A sheet of SnZnSeTe was studied in WC, where its calculated largest gap near EF equals 1.380 eV and its calculated HOMO-LUMO gap equals 1.380 eV.

Within GGA-PBEsol, Ag8 Ga1(110) surface (I4/mmm) (12.1 Å slab) is found to have a WF of 4.32 eV.

Within GGA-PBEsol, Co1 Ga2 Mg1(010) surface (P21/c) (7.1 Å slab) is found to have a WF of 4.44 eV.

Neutral scandium on the indium site (Sc_In) in In2 O1 Sc4 (I4/mmm) (35-site supercell) was studied in MS-PBEl, where its N(E) within ~0.4 eV of EF equals 0.643 states/eV per atom.